First-principles data

Calculations on Cu at an interstitial site (Cuᵢ) in Y₂(CN₂)₃ (space group C2/m) (in the growth limit that most favours this defect) with r²SCAN with HSE06 band edges yield a ΔH_f (E_F = E_VBM + E_g/2) of 1.54 eV.
With r²SCAN with HSE06 band edges, we obtain for a S-on-In antisite (S_In) in roquesite (CuInS₂) (in the growth limit that most favours this defect) a ΔH_f (E_F = E_VBM + E_g/2) of 2.08 eV.